DFT results

Crystal, Symmetry, Theory, Result
Ba3CaO4, Amm2, AFQMC on the volume (with the RPA's size correction and r²SCAN's curve), auxiliary-field QMC bulk modulus B 72 GPa; volume from auxiliary-field quantum Monte Carlo 20.00 A^3/atom
rhombohedral MgBe6C2N2, R3m, AFQMC on the volume (with the RPA's size correction), auxiliary-field QMC bulk modulus B 188 GPa; volume from auxiliary-field quantum Monte Carlo 7.60 A^3/atom; volume correction ΔV/V from AFQMC 0.9 %
Sr3Sc2O5Se, P4/mmm, AFQMC on the volume (with the RPA's size correction), auxiliary-field QMC bulk modulus B 88 GPa; volume from auxiliary-field quantum Monte Carlo 16.46 A^3/atom; volume correction ΔV/V from AFQMC -0.8 %
zircon-type ScAsO4, I4_1/amd, AFQMC on the volume (with the RPA's size correction), auxiliary-field QMC bulk modulus B 158 GPa; volume from auxiliary-field quantum Monte Carlo 11.44 A^3/atom; volume correction ΔV/V from AFQMC -0.8 %
monoclinic SrCd2O3, C2/m, AFQMC on the volume (with the RPA's size correction), auxiliary-field QMC bulk modulus B 125 GPa; volume from auxiliary-field quantum Monte Carlo 14.13 A^3/atom; volume correction ΔV/V from AFQMC -0.8 %
luzonite Ga0.75Al0.25As, -, AFQMC on the volume (with the RPA's size correction), auxiliary-field QMC bulk modulus B 80 GPa; volume from auxiliary-field quantum Monte Carlo 22.63 A^3/atom; volume correction ΔV/V from AFQMC -0.7 %